First-principles data

According to MACE-MPA-0 (machine-learned potential), AuSeO3 (P21/m) (remark: doubtful: it relaxed to a cell whose proportions differ from the given one's by over 8%) has a lowest zone-centre optic mode frequency (negative when imaginary) of -174.3 cm-1.